{"compound": "hexagonal IrB3", "space_group": "P6_3/mmc", "system": "(11-20) face, 5.8 Å thick", "method": "r2SCAN+SOC", "workfunction [eV]": 5.50}